r²SCAN+rVV10//rev-vdW-DF2 run on reaction Hf(N(CH3)2)2(Cp)* → Hf(N(CH3)2)(Cp)* + N(CH3)2* on Si-terminated HfSi(210) (axes b < c < a) (remark: this method puts whole depositions too far uphill) finished: Δ_rE for separately adsorbed species = 0.54 eV
r²SCAN on r²SCAN+rVV10 geometries run on bare GaN(10-10), C atom (in C8H13Pt; bonded to 3 C, and to N of the surface) of reacted Pt(MeCp)Me3 (split into C8H13Pt (on Ga and N) and CH3 (on Ga)), coverage 1.01 per nm² (remark: other products may be lower) finished: Q_Bader of C (ground state) = 0.37 e, Bader atomic charge q(C) in the core-hole final state, hole charge counted = -0.70 e, Bader electrons gained by the adsorbate upon core-hole creation (overestimates the charge transfer) = 0.64
BEEF-vdW on rev-vdW-DF2 geometries run on pristine RuAl(110), ordered monolayer of the carboxylic acid C7H6O2 (R-COOH → RCOO* + ½ H2, R = phenyl) (remark: this kind of calculation missed its lab check; r2SCAN+rVV10's magnetism here may be an artefact; at one density or more, a carboxylate has bent over, and binds through its carbon too; at one density or more, a ring has leant over, and binds through its carbons) finished: packing density with the lower energy per molecule (3.19 vs. 3.99) = 3.99 molecules/nm²
HSE06 on r²SCAN geometries run on rutile GeO2 (P42/mnm) doped with F on 3.12% of the O sites (2.2×10²¹ cm⁻³), periodic neutral impurities, r2SCAN lattice of the undoped host, spin-orbit coupling neglected (remark: this method missed its lab check) finished: calculated doping-induced band gap change between the host-like band edges = -0.269 eV
r²SCAN+rVV10 run on short-circuited asymmetric capacitor of tetragonal BaTiO3 (001) (P4mm) on SrRuO3(001) with SrO termination, topped by Ir(001), 17 cation planes thick, ending in TiO2, cubic perovskite SrRuO3 and fcc Ir strained to fit the film, abrupt single-domain model, polarized away from the top interface, reached by spontaneous reversal from the opposite polarity, planes counted from the interface that the polarization points away from (remark: not checked against measurements) finished: out-of-plane polar displacement of cations relative to anions in cation layer 1 = 0.03 Å, out-of-plane polar displacement of cations relative to anions in cation layer 2 = 0.14 Å, out-of-plane polar displacement of cations relative to anions in cation layer 3 = 0.12 Å, out-of-plane polar displacement of cations relative to anions in cation layer 4 = 0.11 Å, out-of-plane polar displacement of cations relative to anions in cation layer 5 = 0.13 Å, out-of-plane polar displacement of cations relative to anions in cation layer 6 = 0.11 Å
LAK on r²SCAN geometries run on amorphous indium gallium zinc oxide with an atomic ratio of In:Ga:Zn = 3:2:1, O atom (neighbours In at 2.09 Å (which has 6 O), In at 2.20 Å (6 O), In at 2.23 Å (6 O), In at 2.53 Å (5 O); 2.5 Å from the defect) at an O vacancy holding two H (charge 0; as two H on metals; the missing O was bonded to 2 In and 1 Ga; nearest metals Ga at 2.0 Å, In at 2.0 Å, In at 2.2 Å, Ga at 3.2 Å and Ga at 3.4 Å) (remark: such values missed their lab check; a learned potential made the glass) finished: ¹⁷O C_Q = 3.35 MHz, quadrupolar asymmetry parameter η_Q = 0.22
r²SCAN with a full core hole run on amorphous In-Ga-Zn oxide (In:Ga:Zn = 1:1:2), O atom (neighbours Ga at 1.82 Å (which has 4 O), Ga at 1.86 Å (4 O), Zn at 2.03 Å (4 O)), defect-free, quenched sample 5, 1 eV broadening, energy scale calibrated to ZnO's measured peak (remark: such values missed their lab check; a learned potential made the glass) finished: O K-edge absorption onset at a cross section of 0.25 Mb = 532.79 eV, O K-edge XAS intensity-weighted average energy (IWAE, 528–548 eV) = 538.54 eV, O K-edge XAS peak position (1st of 2 peaks) = 535.6 eV, O K-edge absorption peak energy (2nd of 2 peaks) = 546.5 eV
transition-state theory on r²SCAN+rVV10 run on isolated Re adatom on Au(111) (remark: this method missed its lab check on barriers; the prefactor is assumed, and may be tenfold off) finished: per-path rate constant for adatom exchange with a surface atom at 25 °C = 20000 s⁻¹, per-path rate constant for adatom exchange with a surface atom at 100 °C = 820000 s⁻¹, per-path rate constant for adatom exchange with a surface atom at 250 °C = 5.5e+07 s⁻¹, per-path rate constant for adatom exchange with a surface atom at 400 °C = 5.7e+08 s⁻¹
r²SCAN run on diamond cubic Si (Fd-3m), Au on Si's site next to interstitial O, in its lowest form at each charge finished: min eig(P_ij), elastic dipole tensor, q = +1, E_F − E_VBM = 0 (positive for expansion) = -0.5 eV, median eigenvalue of P_ij for q = +1 and E_F = E_v (positive = lattice expansion) = 2.8 eV, maximum eigenvalue of the elastic dipole tensor P_ij for q = +1 and E_F = E_VBM (positive = expansive) = 22.2 eV
LAK on r²SCAN geometries run on amorphous indium gallium zinc oxide with an atomic ratio of In:Ga:Zn = 2:1:1, O atom (bonded to 2 In, 1 Ga and 1 Zn; 3.29 Å from the defect) at an O vacancy (charge 0; the missing O was bonded to 2 In, 1 Ga and 1 Zn; nearest metals Ga at 2.2 Å, Zn at 2.2 Å, In at 2.3 Å, In at 2.6 Å and In at 3.0 Å) (remark: such values missed their lab check; a learned potential made the glass; includes a lasting rearrangement of the glass) finished: ¹⁷O C_Q = -2.09 MHz
PBEsol on r²SCAN geometries run on bare Ru(0001), one impact of a neutral 50 eV Ar atom, incident along the normal, aimed at a point 0.1 Å from the highest Ru atom, on a line that passes 0.10 Å from Ru at the top and 1.48 Å from Ru 2.0 Å below the top, slab at 0 K, at the moment of the greatest force on the projectile (remark: not checked against measurements; one trajectory, not a mean) finished: system potential energy measured from that of the unperturbed target and the free projectile = 35.88 eV
r²SCAN+rVV10 run on β-Si3N4(0001) with surface densities of 6.0 nm⁻² for NH2 and 6.0 nm⁻² for NH, gain peak (mostly the antisymmetric C-H stretch of CH3 bonded to N) in the infrared difference spectrum (after less before, reacting groups only, field normal to the surface, 20 cm-1 line width) of the step N-H* + Mo(NtBu)2(NMe2)2 → N-Mo(NtBu)2(NMe2)* + HNMe2, 1.5 nm² supercell (remark: not checked against measurements; the product may have lower forms) finished: gain in integrated IR intensity per cell, taken as that of one line of matching height = 11 km/mol
r²SCAN+rVV10//rev-vdW-DF2 run on SiH3CH3 adsorbed on Si-terminated IrSi(011) (axes b < a < c) precovered with 2.5 CH2CHCH2 per nm², 1.57 nm² cell (remark: the same calculation in rev-vdW-DF2 missed its lab check on clean surfaces; it may split as it lands) finished: adsorption energy penalty vs. the clean surface (positive = weaker binding) = 0.18 eV
r²SCAN+rVV10//rev-vdW-DF2 run on Al(CH3)2Cl2* → Al(CH3)Cl2* + CH3* on Al-terminated NiAl(100) (remark: the same calculation in rev-vdW-DF2 missed its lab check; the barrier may be too low, as DFT didn't follow the whole path; the top lies below the separated reactants or products) finished: activation barrier relative to the adsorbed reactant = -0.05 eV
PBEsol ΔSCF on r²SCAN geometries run on 4H-SiC, substitutional S on the C site next to substitutional Ti on the Si site (SC–TiSi), 4H polytype, charge +2, on the C site with 4 Si at 1.89 Å and the Si site with 4 C at 1.88 to 1.89 Å, atom: S with 3 Si at 2.19 Å and 1 Ti at 2.46 Å, part of the defect (remark: such values missed their lab check, which had only other elements) finished: S 2p core-level binding energy shift relative to substitutional S on the C site in charge state +2 = -0.42 eV
ωB97M-V//ωB97X-D3(BJ) run on initial complex of HfF4 with In(CH3)3 on the gas-phase ligand-exchange pathway to Hf(CH3)F3 + In(CH3)2F, in the singlet electronic state (remark: not checked against measurements) finished: relative enthalpy at 298 K (vs. separated reactants) = -41.5 kJ/mol